DFT results

crystal; system; theory; remark; result
a-SiO2; one NH3 molecule, single-cell bottleneck in a ring containing 9 silicon and 9 oxygen atoms, center-to-nearest-atom distance 2.17 Å in the pristine glass, closest approach 2.05 Å between H and O; r2SCAN+rVV10; "not checked against measurements; a learned potential made the glass"; "barrier to permeation (highest point of the easiest path through the glass, relative to the free gas) 0.20 eV; barrier to diffusion (highest point of the easiest path through the glass, relative to the lowest site) 0.77 eV; zero-point correction to the barrier to permeation 0.13 eV"
organosilicate glass (SiCOH) with one methyl group to three Si (modelled as Si30C10O55H30); one CH4 molecule, at one cell's bottleneck, centred 1.69 Å from the nearest atom of the undisturbed glass, closest contact H to H 1.99 Å; rev-vdW-DF2 on r2SCAN+rVV10 geometries; "not checked against measurements; the glass is a bond-switching model; a lower path may be missing"; "barrier to permeation (highest point of the easiest path through the glass, relative to the free gas) 0.65 eV; barrier to diffusion (highest point of the easiest path through the glass, relative to the lowest site) 1.00 eV"